We ran LAK on r²SCAN geometries on an O atom (bonded to 2 Ga and 1 Zn; 3.38 Å from the defect) at interstitial H (charge -1; as a hydroxyl; nearest metals Zn at 2.4 Å, Zn at 2.4 Å, Ga at 2.5 Å, In at 2.9 Å and Ga at 2.9 Å) in amorphous InGaZnO4 with a low mass density of 5.53 g cm⁻³ (remark: such values missed their lab check; a learned potential made the glass; metals trap two of the electrons, and in HSE06 such forms are almost never as stable as charge +1; includes a lasting rearrangement of the glass) and found that its quadrupole coupling C_Q of ¹⁷O is 5.10 MHz.